Crystal, Symmetry, Case, Method, Remark, Result
LaAu3, P63/mmc, -, BEEF-vdW, -, heat of formation -0.71 eV per atom
(100) BaMn2Ge2 surface, I4/mmm, 4.0 Å slab, HSEsol, doubtful: it includes the strain energy of another functional's geometry, E_surf 0.95 J m-2
WPd2Ag, P4/mmm, "(110) surface, 5.9 Å film", r2SCAN, -, calculated band gap 0.00 eV
TiNbCSn, P-6m2, -, LDA, -, electronic density of states near the Fermi level (within about 0.4 eV) 0.545 states/eV per atom
HfTiNi2Cu2Ga2, P-4m2, "neutral hafnium-on-copper antisite (Hf_Cu), pure-element reservoirs, 32-atom supercell", PBEsol, -, defect formation enthalpy ΔH_f 1.46 eV
BaIr2GaSn, P4/nmm, -, r2SCAN, -, heat of formation -0.50 eV per atom
(001) SrBiAs surface, Cmcm, 10.8 Å slab, r2SCAN, doubtful, electronic density of states near the Fermi level (within about 0.2 eV) 0.556 states/eV per atom
Ga2Al5Sb7, R3m, -, PBEsol, -, bulk modulus 53 GPa